DFT results

Cu4Y2P5 (I4/mmm)
functional: r²SCAN
mean net atomic charge of Y from Bader analysis: 1.79 e
mean net atomic charge of Cu from Bader analysis: 0.26 e
mean net atomic charge of P from Bader analysis: -0.93 e

Pt4Zn4Ga3 (Immm)
functional: r²SCAN
Pt 5d PDOS at E_F (states/eV/Pt atom): 0.32
Zn 3d PDOS at E_F (states/eV/Zn atom): 0.008
Ga 4s PDOS at E_F (states/eV/Ga atom): 0.053
Ga 4p PDOS at E_F (states/eV/Ga atom): 0.39

Ta2MnS6 (P-1)
functional: r2SCAN+rVV10
mean Mn spin magnetic moment including the spin polarization it induces: 5 μB

ZrHfSc (I4mm)
functional: r²SCAN
L*: 76
a* coordinate in CIELAB color space: 5
b* (CIELAB color): 1
CIELAB chroma C*: 5

yttrium monobromide (YBr) (R-3m)
functional: r2SCAN+rVV10
conduction-band effective mass: 4.00 m_e

Cu3Fe (R-3m)
functional: r²SCAN
Re(ε) at 633 nm: -9.1
ε_2 at 633 nm: 12

Al3Ga2SrBa2 (P6_3/mmc)
functional: r²SCAN
closest Ga–Al contact distance: 2.71 angstrom
closest Ba–Ga contact distance: 3.38 angstrom
closest Sr–Ga contact distance: 3.75 angstrom

IrNi2Ge (P4/mmm)
functional: r²SCAN
slope of ln(magnetic moment) vs. ln(volume): 2.07
bulk modulus under hydrostatic loading: 236 GPa

Y2LaCaSe4 (P2/m)
functional: r2SCAN+rVV10
R at λ = 450 nm: 6 %
R at λ = 550 nm: 27 %
R at λ = 633 nm: 43 %
R at λ = 650 nm: 47 %

CrAgSrTe3 (P2_1/m)
functional: r2SCAN+rVV10
EFG tensor eigenvalue V_zz for Cr: 0.64 ×10²¹ V/m²
asymmetry parameter of the electric field gradient at Cr: 0.98
Cr NQCC (absolute value): 2.33 MHz
highest Cr NQR frequency: 1.34 MHz

Au6Ag3Ge (P2_1/m)
functional: r²SCAN
N(E_F) with SOC: 0.31 per eV per atom

AlLaSe3 (C2/m)
functional: r2SCAN+rVV10
rate of change of the band gap with pressure: -40.4 meV/GPa
theoretical bandgap volume deformation potential α_V: 2.20 eV
theoretical volume deformation potential of the minimum direct band gap: 2.24 eV
bulk modulus under hydrostatic loading: 54.4 GPa